Cs6TaNbPo8 [P-43m] by DD-RSH-CAM → computed band gap 2.27 eV
intermetallic RhCoPt2 [R-3m], (11-20) surface, 8.1 Å slab by DFT (PBEsol) → surface energy 2.48 J/m²
intermetallic LaYGa2 [P4/mmm], (110) surface, 5.1 Å slab by DFT (PBEsol) → work function 3.00 eV
Ag2HgGeS2Se2 [Fmm2], (110) surface, 8.6 Å slab by optPBE-vdW (remark: doubtful: it includes the strain energy of another functional's geometry) → surface energy 0.53 J/m²
zirconium telluride Zr5Te6 [P-3m1] by r2SCAN+SOC → density of states within about 0.4 eV of the Fermi level 0.560 states/eV per atom
Sr4SbTe2Cl [I4/mmm] by DFT (PBEsol) → elastic constant C13 10.74 GPa, elastic constant C33 61.66 GPa, elastic constant C44 13.64 GPa, Poisson's ratio (Hill average) 0.245, longitudinal speed of sound in a polycrystal 3.602 km/s, transverse speed of sound in a polycrystal 2.093 km/s
platinum nickel oxide PtNiO2, (11-20) thin film, ~7 Å thick, indexed on the ordered crystal's axes by HSE06 hybrid DFT (remark: not the ground state) → density of states within about 0.2 eV of the Fermi level 0.199 states/eV per atom, largest spin moment on one atom 1.526 μB
intermetallic TiCu2Al4 [R3m], (11-20) surface, 5.6 Å slab by rev-vdW-DF2 → work function 4.05 eV
intermetallic ZrRuIrAl [F-43m], (110) surface, 8.8 Å slab by vdW-DF3-opt1 → work function 4.48 eV
MgPb4S4Se [C2/m] by DFT (PBEsol) → computed widest gap near the Fermi level 0.437 eV, computed gap between filled and empty levels 0.437 eV
manganese hafnium antimonide MnHfSb2 [P-3m1], (10-10) surface, 13.7 Å slab by PBEsol+DMFT → largest lasting moment of a d shell in the paramagnet 3.541 μB, largest instantaneous moment of a d shell 3.684 μB
intermetallic RuCuAl4, (100) thin film, about 12 Å thick, with indium in place of the outermost aluminum by HSE06 hybrid DFT (remark: doubtful) → density of states within about 0.2 eV of the Fermi level 0.352 states/eV per atom
intermetallic Zr2Pd3NiAl2 [P3m1], (11-20) surface, 10.5 Å slab by r2SCAN+rVV10 → work function 4.40 eV
CsCaSbBr6 [P312] by SCAN+rVV10 → mean electron effective mass 1.24 electron masses
magnesium nickel oxide MgNiO3 [Pnma], (100) surface, 7.7 Å slab by r2SCAN+rVV10 → ionization potential 6.44 eV
yttrium indium selenide YInSe2 [R3m] by MACE-MPA-0 (machine-learned potential) → formation energy -1.31 eV per atom